Computed values

| formula | symmetry | case | theory | remark | conduction band minimum below the vacuum level [eV] |
|---|---|---|---|---|---|
| MoS2 | - | W substituting for Mo in a sheet, 1 in 12 | PBE | - | 4.27 |
| MoSSe | Pm, no. 6 | ultrathin sheet, 1-layer-thick film | LDA | doubtful | 4.55 |